Simulation summary

Within one-shot HSE06 on r2SCAN+rVV10 orbitals and geometries, a freestanding Hf0.5Zr0.5O2 membrane with (111) faces and 6 cation layers, derived from the monoclinic P21/c polymorph (Hf and Zr in alternate planes, bare, doped with 1 Ge for Hf per 49 Å² cell, dopants in the middle layers) (remark: not checked against measurements) is found to have a Ge dopant formation energy with rutile GeO2 as source and monoclinic HfO2 as sink of 1.128 eV per Ge.